DFT results

HSE06 run on Ti2VP3O12 (R-3c) finished: magnitude of the largest V magnetic moment within atomic spheres = 2.33 Bohr magnetons, magnitude of the largest Ti magnetic moment within atomic spheres = 0.35 Bohr magnetons
HSE06 run on IrTiCrO6 (P42nm) finished: magnitude of the largest Cr magnetic moment within atomic spheres = 2.34 Bohr magnetons, magnitude of the largest Ir magnetic moment within atomic spheres = 0.80 Bohr magnetons, magnitude of the largest O magnetic moment within atomic spheres = 0.12 Bohr magnetons
HSE06 run on ScCoCa2O6 (P21/c) finished: magnitude of the largest Co magnetic moment within atomic spheres = 1.78 Bohr magnetons
HSE06 run on PdCoO4 (Imm2) finished: magnitude of the largest Co magnetic moment within atomic spheres = 2.98 Bohr magnetons, magnitude of the largest O magnetic moment within atomic spheres = 0.26 Bohr magnetons, magnitude of the largest Pd magnetic moment within atomic spheres = 0.20 Bohr magnetons
HSE06 run on V2CoF9 (C2) finished: magnitude of the largest Co magnetic moment within atomic spheres = 2.64 Bohr magnetons, magnitude of the largest V magnetic moment within atomic spheres = 1.16 Bohr magnetons
HSE06 run on GaFeCsF6 (C2) finished: magnitude of the largest Fe magnetic moment within atomic spheres = 3.51 Bohr magnetons
HSE06 run on ilmenite-type MnZnO3 finished: magnitude of the largest Mn magnetic moment within atomic spheres = 2.65 Bohr magnetons
HSE06 run on MnTlGe2Cl8 (P-1) finished: magnitude of the largest Mn magnetic moment within atomic spheres = 3.71 Bohr magnetons
HSE06 run on Ni7UO2(BO4)2(BO3)2 (Pnnm) finished: magnitude of the largest Ni magnetic moment within atomic spheres = 1.70 Bohr magnetons, magnitude of the largest O magnetic moment within atomic spheres = 0.13 Bohr magnetons
HSE06 run on chalcanthite (CuSO4·5H2O) finished: magnitude of the largest Cu magnetic moment within atomic spheres = 0.81 Bohr magnetons
HSE06 run on WMnYNaO6 (P21) finished: magnitude of the largest Mn magnetic moment within atomic spheres = 4.17 Bohr magnetons
HSE06 run on C4H14CuK2N6O8 (P21/c) finished: magnitude of the largest Cu magnetic moment within atomic spheres = 0.71 Bohr magnetons